C6H2F4 (C2/c) | r²SCAN+rVV10 | C 2p electron count per atom (filled states): 2.5 | occupied C 2p band center relative to the valence band maximum: -5.43 eV | H 1s electron count per atom (filled states): 0.7 | occupied H 1s band center relative to the valence band maximum: -5.94 eV | F 2p electron count per atom (filled states): 5.3 | occupied F 2p band center relative to the valence band maximum: -6.16 eV